Calculated properties

Formula; Space group; Case; Theory; Result
HgTlCsS2; P2/c; -; r²SCAN+rVV10; volume per atom 31.6 Å³/atom
La4SrTe6; Cmcm; -; r²SCAN+rVV10; N(E_F) including spin-orbit coupling 0.36 per eV per atom
La2CoRhO6; C2/m; -; DFT-HSE06; "maximum absolute local magnetic moment on Co (atomic-sphere integration) 2.62 μ_B; maximum absolute local magnetic moment on Rh (atomic-sphere integration) 0.62 μ_B"
PtRh2Ti3; Cmmm; -; DFT-r2SCAN; "rigidity modulus 72.0 GPa; Young's modulus 194 GPa; Poisson's ratio 0.34; mass density 10.1 g/cm³; bulk modulus 206 GPa; A_U 0.39"
ordered TiMnRhGa0.5Al0.5; P-4m2; -; DFT-r2SCAN; "avg. Bader charge (Ti) 1.32 e; avg. Bader charge (Mn) 0.06 e; avg. Bader charge (Rh) -1.92 e; avg. Bader charge (Ga) -0.17 e; avg. Bader charge (Al) 1.25 e"
IrNi; R-3m; -; DFT-r2SCAN; "average QTAIM atomic volume of Ni 11.0 Å^3; average QTAIM atomic volume of Ir 14.4 Å^3"
RuY8; P-62m; recoil-free γ-ray resonance absorption by ruthenium-99; DFT-r2SCAN; "δ_IS (Ru, rel. to Ru metal) 0.15 mm/s; eQV_zz(Ru) 0.18 mm/s; electric field gradient V_zz at Ru 2.38 ×10²¹ V/m²; (V_xx − V_yy)/V_zz at the Ru site 0.28"
Y8As3TeSe4; R-3m; -; r²SCAN+rVV10; N(E_F) including spin-orbit coupling 0.30 per eV per atom